{"compound": "Sn3Hg2CdAg6S6Se6", "space_group": "P1", "method": "DFT-HSE06", "formation energy referenced to the P1 phases of Ag2HgSnS2Se2 and Ag2CdSnS2Se2 [meV per atom]": 0.249}